{"compound": "RaMoF₆", "space_group": "#166", "system": "(112̄0) biaxial strain, ε = -1%", "method": "DFT-HSE06", "largest spin moment on one atom [μB]": 1.727}
{"compound": "Se₂S", "space_group": "#4", "system": "at 4 gigapascals", "method": "rev-vdW-DF2", "remark": "doubtful", "mean electron mass [electron masses]": 0.25}
{"compound": "FeSb₂O₆", "space_group": "#162", "system": "ordered P3̄1m structure with 33% unlike-atom pairs", "method": "DFT-r2SCAN", "net moment [μB per atom]": 0.46}
{"compound": "KTlHg₂Sb₂", "space_group": "#164", "method": "vdW-DF2", "elastic constant C44 [GPa]": 8.05, "Poisson's ratio (Hill average)": 0.286, "longitudinal speed of sound in a polycrystal [km/s]": 2.152, "transverse speed of sound in a polycrystal [km/s]": 1.179, "elastic Debye temperature [K]": 116.5}